When θ-MnN (I4/mmm) (-1.5% uniaxial strain along [110]) is calculated with r²SCAN+rVV10, the net spin moment is 0.0 Bohr magnetons per atom.